Computed values

Calculations on Ta4W3Mo4 in C2/m with SG4 (remark: doubtful: it includes the strain energy of another functional's geometry) yield a formation enthalpy of -0.09 eV per atom.